{"compound": "Ag hopping along the Ir/TiN coincidence interface (Ir(111) ∥ TiN(111), Ti-terminated)", "system": "16:13 lattice match, 13.9° rotation, strains of 0.8% and 0.8% in TiN", "method": "DFT-PBEsol", "remark": "the same calculation in r2SCAN missed its lab check; an idealized interface", "energy of the substitutional Ag above the most stable state of Ag there [eV]": 0.00}
{"compound": "Ag diffusion in fcc Rh (bulk)", "method": "RPBE", "remark": "the same calculation in r2SCAN missed its lab check", "energy of the substitutional Ag above the most stable state of Ag there [eV]": 0.00, "energy of the pair of substitutional Ag and a vacancy on Rh sites above the most stable state of Ag there [eV]": 1.50}
{"compound": "Ag diffusion along the coincidence interface of Cu(111) with Ta-terminated trigonal Ta2N(0001)", "system": "13:9 lattice match, 13.9° rotation, strains of -1.2% and -1.2% in Ta2N", "method": "RPBE", "remark": "the same calculation in r2SCAN missed its lab check; an idealized interface", "energy of the substitutional Ag above the most stable state of Ag there [eV]": 0.00, "energy of the pair of substitutional Ag and a vacancy on Cu sites above the most stable state of Ag there [eV]": 0.32}